First-principles data

According to PBEsol on HSE06 geometries, F on O's site in hexagonal La2O3 in P-3m1 (charge 0, spin 1/2, on the O site with 6 La at a mean 2.73 Å, about C3v symmetry, nucleus: La with 7 O at 2.37 to 2.86 Å, with the most spin, mean of 3 alike) (remark: hardly checked against measurements for such a metal; this charge is never the stable one; the defect's images may have set the spin's place; the orbital term is left out, and may be large; the isotropic part lacks core polarization) has a ¹³⁹La isotropic hyperfine coupling constant of 3.52 MHz and a ¹³⁹La dipolar hyperfine term A_dip (A∥ = A_iso + 2A_dip) of 5.49 MHz.